*MoO2I2 → *MoOI2 + *O over Mo(111) / optB88-vdW//rev-vdW-DF2 (remark: the same calculation in rev-vdW-DF2 missed its lab check; it probably has a faster way to split) / transition-state energy referenced to the vapor-phase reactant: -6.54 eV
reaction Ru(EtCp)(dmpd)* → Ru(CH3C(CH)CHC(CH2)CH3)(EtCp)* + H* on Ru(0001) precovered with 0.6 (EtCp) per nm², 1.59 nm² cell, dmpd: 2,4-dimethylpentadienyl / rev-vdW-DF2 (remark: this method missed its lab check on clean surfaces' barriers; any barrier to entering the layer is left out) / transition-state energy referenced to the vapor-phase reactant: -0.89 eV
elementary step SiH3OC(CH3)(CHC(CH3)(O))(ads) → acac(ads) + SiH3(ads) on the Rh(211) surface, acac: acetylacetonate / rev-vdW-DF2 (remark: this method missed its lab check; the path may rise further; it probably has a faster way to split; only an estimate, as no saddle converged; further bonds break past the saddle) / transition-state energy referenced to the vapor-phase reactant: -2.23 eV